The reaction Ge-H* + SiH(NMe2)3 → Ge-SiH(NMe2)2* + HNMe2 (ligand exchange on a hydrogen-ended surface) on Ge(100) (2×1) surface with two H per dimer, one on each dimer atom (1.28 nm² surface cell) was studied in r²SCAN+rVV10, where its length of the new Si-Ge bond in the product equals 2.39 Å.